Calculated properties

r2SCAN run on AlBiO₆Te in P312 finished: shortest Al–O bond length = 1.91 Å, shortest Te–O bond length = 1.93 Å, shortest Bi–O bond length = 2.39 Å
r2SCAN + spin-orbit coupling run on BaS₃ in P2₁2₁2, electrons as charge carriers finished: (S²σ/τ)_max at room temperature = 4.7 ×10¹⁰ W/(m K² s), (S²σ/τ)_max at T = 600 K = 13 ×10¹⁰ W/(m K² s), (S²σ/τ)_max at T = 900 K = 27 ×10¹⁰ W/(m K² s)
r2SCAN+rVV10 run on Bi₃O₂Sr₆ in I4/mmm finished: Δa/a (%) per 1% ΔV/V = 0.33, per cent change in c-axis length for a unit-cell volume change of 1 per cent = 0.33
r2SCAN+rVV10 run on CoPrSi in P4/nmm finished: Δa/a (%) per 1% ΔV/V = 0.12, per cent change in c-axis length for a unit-cell volume change of 1 per cent = 0.76
r2SCAN run on B₂Os₂Pr in Fddd finished: highest lattice vibrational frequency = 786 cm⁻¹, mean phonon frequency = 298 cm⁻¹, Debye temperature from the mean phonon frequency = 572 K, widest gap in the phonon density of states = 139 cm⁻¹, zero-point energy = 55.5 meV per atom, cV(298 K) = 0.186 J g⁻¹ K⁻¹
r2SCAN + spin-orbit coupling run on Ag₅AsSe₄ in P1, holes in the valence band (remark: The undoped crystal's own electrons and holes change the coefficient by 10 μV/K or more up to 10¹⁸ per cm³ at 900 K, and the second set's often at heavier doping and lower temperature too. Those values hang on the gap, and on giving electrons and holes the same relaxation time. r2SCAN usually makes a gap too narrow. HSE06 gives these bands a gap of 1.52 eV) finished: Seebeck coefficient α for a doping density of 1e+18/cm³ at 900 K = 522 uV/K, Seebeck coefficient α for a doping density of 1e+19/cm³ at 900 K = 480 uV/K, Seebeck coefficient α for a doping density of 1e+20/cm³ at 900 K = 286 uV/K, Seebeck coefficient α for a doping density of 1e+21/cm³ at 900 K = 110 uV/K
r2SCAN+rVV10 and r2SCAN run on ordered Zr₀.₅Ti₀.₅S₃ in Pm (remark: signs depend on the cell's orientation) finished: piezoelectric charge constant (d31) = -0.4 pC/N, piezoelectric charge constant (d32) = 0.0 pC/N, piezoelectric charge constant (d33) = 1.6 pC/N, piezoelectric charge constant (d35) = -0.1 pC/N
r2SCAN + spin-orbit coupling run on ordered Hf₀.₅Ti₀.₅S₂ in P2/m, holes in the valence band (remark: The undoped crystal's own electrons and holes change the coefficient by 10 μV/K or more up to 10¹⁹ per cm³ at 600 K and up to 10¹⁹ at 900 K, and the second set's often at heavier doping and lower temperature too. Those values hang on the gap, and on giving electrons and holes the same relaxation time. r2SCAN usually makes a gap too narrow. HSE06 gives these bands a gap of 1.08 eV) finished: Seebeck coefficient α for a doping density of 1e+18/cm³ at 900 K = 99 uV/K, Seebeck coefficient α for a doping density of 1e+19/cm³ at 900 K = 227 uV/K, Seebeck coefficient α for a doping density of 1e+20/cm³ at 900 K = 302 uV/K, Seebeck coefficient α for a doping density of 1e+21/cm³ at 900 K = 132 uV/K